| Formula | Space group | System | Method | Remark | Result |
|---|---|---|---|---|---|
| PtNiGe2 | Pmc21, no. 26 | - | DFT-PBEsol | - | volume per atom 14.6 Å^3/atom |
| TaMoSe4 | P-6m2, no. 187 | - | r2SCAN+D3(BJ) | - | density of electronic states g(E) within roughly 0.4 eV on either side of the Fermi level 0.340 states/eV per atom |
| Nb4TaC3N2 | Amm2, no. 38 | - | DFT (LDA) | doubtful: it includes the strain energy of another functional's geometry | energy of mixing ΔE_mix (reference states: Nb4TaN5 and Nb4TaC5, both in space group Amm2) -28.43 meV atom⁻¹ |
| Ge2Sb2Te5 | Cm, no. 8 | (010)-oriented surface, 9.0 Å slab | DFT-r2SCAN | - | surface energy 0.20 J/m2 |
| CaCl2 | - | (111) film, roughly 8 Å in thickness, outermost Cl sites occupied by Br | DFT-PBE | - | ionization energy 7.77 eV |
| InGaBAs3 | P3m1, no. 156 | neutral In_Ga defect, 24-atom host supercell | DFT (LDA) | - | density of electronic states g(E) within roughly 0.4 eV on either side of the Fermi level 0.076 states/eV per atom |
| 1T-CrTe2 | P-3m1, no. 164 | sheet, 4L | optB88-vdW | - | density of electronic states g(E) within roughly 0.2 eV on either side of the Fermi level 0.529 states/eV per atom; electron spin polarization in an energy window around EF 47.01 %; largest single-site spin moment (m_max) 2.939 μB |
| NaYS2 | R-3m, no. 166 | (11-20)-oriented surface, 4.0 Å slab | DFT-PBE | - | E_vac − E_CBM 2.51 eV |